{"formula": "C₈H₁₀FeO₄", "sg": "P1̄", "xc": "r2SCAN+rVV10", "mean on-site interatomic force constant (IFC) for Fe [N/m]": 198, "mean on-site interatomic force constant (IFC) for H [N/m]": 224, "mean on-site interatomic force constant (IFC) for C [N/m]": 806, "mean on-site interatomic force constant (IFC) for O [N/m]": 411}